Simulation summary

1. FeMo$_2$Se$_4$ (space group P$\bar{1}$, no. 2): r²SCAN net magnetic moment μ 0.00 μB/atom